Task: estimate the hybrid DFT (HSE06) result for a single arsenic vacancy near the interface of fully strained Al₀.₂₅Ga₀.₇₅As on (001)-oriented GaAs (6.4 Å from interface 1 on the GaAs side, site with 4 Ga neighbors) (remark: one site in one model; a metastable level; the defect moves or rebonds away from this site; not converged with the cell's size; this method missed its lab check).
Answer: vertical charge transition level above the GaAs VBM (charge -2 → -3) 0.99 eV, lattice relaxation energy following the vertical -2 → -3 transition 0.27 eV, vertical charge transition level above the GaAs VBM (charge -3 → -2) 0.57 eV, lattice relaxation energy following the vertical -3 → -2 transition 0.15 eV and mass-weighted displacement ΔQ between charge states -2 and -3 3.5 amu^½ Å

Q: What does hybrid DFT (HSE06) give for V_As near the Al₂O₃/As-terminated GaAs(001) interface (3.6 Å into the GaAs from interface 1, the upper As-terminated (001) face of GaAs against Al2O3, at a site bonded to 4 Ga) (remark: one site in one model; a metastable level; the defect moves or rebonds away from this site; not converged with the cell's size; this method missed its lab check; includes rebonding)?
A: The vertical charge transition level above the GaAs VBM (charge 0 → -1) is 1.12 eV, the lattice relaxation energy following the vertical 0 → -1 transition is 0.63 eV and the mass-weighted displacement ΔQ between charge states 0 and -1 is 12.8 amu^½ Å.

Task: estimate the hybrid DFT (HSE06) result for an interstitial H atom near the interface of HfO₂ with GaAs(110) (0.0 Å into the GaAs from interface 2, the lower (110) face of GaAs against HfO2, bonded to 1 H at charge +1, bonded to 1 Hf at charge -1) (remark: one site in one model; one charge is only metastable; the defect moves or rebonds away from this site; this method missed its lab check).
Answer: vertical charge transition level above the GaAs VBM (charge 0 → +1) 0.56 eV, lattice relaxation energy following the vertical 0 → +1 transition 0.71 eV and mass-weighted displacement ΔQ between charge states +1 and 0 6.1 amu^½ Å